rock salt lanthanum monoselenide [Fm-3m], after r2SCAN structural relaxation; LAK (remark: without dispersion, so weakly bound layers or chains may lie too far apart); v$_F$ (Fermi-surface average): 7.71 ×10⁵ m/s
Y$_6$Pt$_{13}$Al$_4$ [Im-3m], after r2SCAN structural relaxation; r2SCAN + SOC; v$_F$ (Fermi-surface average): 4.04 ×10⁵ m/s
BaAg$_5$ [P6/mmm], after r2SCAN structural relaxation; r2SCAN + SOC; v$_F$ (Fermi-surface average): 7.69 ×10⁵ m/s
SnNbS$_2$ [P6$_3$/mmc], after r2SCAN structural relaxation; LAK; v$_F$ (Fermi-surface average): 9.12 ×10⁵ m/s
L21 Ni$_2$NbSn, after r2SCAN structural relaxation; LAK (remark: the lattice has imaginary phonons at 295 K in one or more functionals); v$_F$ (Fermi-surface average): 4.97 ×10⁵ m/s
BaOs$_2$P$_2$ [I4/mmm], after r2SCAN structural relaxation; LAK; v$_F$ (Fermi-surface average): 5.31 ×10⁵ m/s
BaPd [Cmcm], r2SCAN-optimized geometry with lattice parameters a < c < b; LAK; v$_F$ (Fermi-surface average): 5.08 ×10⁵ m/s
Zr$_2$Au$_2$In [P4/mbm], after r2SCAN structural relaxation; HSE06; v$_F$ (Fermi-surface average): 5.22 ×10⁵ m/s